First-principles data

Q: What does PBE+D3(BJ) give for Ga2TeSe (P-3m1) (-3.6% uniaxial strain along [0001])?
A: The softest optical mode frequency at q = 0 (negative if unstable) is 25.55 cm^-1.

Task: estimate the GGA-PBEsol result for AlCoN$_2$Ti$_4$ (P$\bar{6}$m2) (at 4.5 GPa).
Answer: DOS within ~0.2 eV of E$_F$ 0.702 states/eV per atom

Task: estimate the SevenNet-0 (machine-learned potential) result for Ba3HfTi2O9 (Pmm2) (-1.6% uniaxial strain along [010]).
Answer: cell volume per atom 13.9 Å^3/atom

Task: estimate the LAK result for CN$_2$Ru$_3$ (Amm2).
Answer: DOS within ~0.2 eV of E$_F$ 0.571 states/eV per atom